DFT results

Q: What does r2SCAN+rVV10 give for a full inhibitor layer of 1-octanethiol (bound by OctSH + OH* → C8H17S* + H2O) on amorphous Al2O3 with 7.2 OH per nm² (1.11 nm² cell, 4.5 molecules per nm²) (remark: one patch of a glass that a learned potential made; the full layer is unfavourable at 200 °C and 100 Pa; the slab has a lower form)?
A: The ⟨d(S–Al)⟩ for bonds to the surface is 2.36 angstrom, the average Bader partial charge of the largest surface-bound fragment of a molecule is -0.78 e and the change in surface dipole moment per simulation cell from the uninhibited surface (positive when its positive end faces outward) is 0.12 e Å.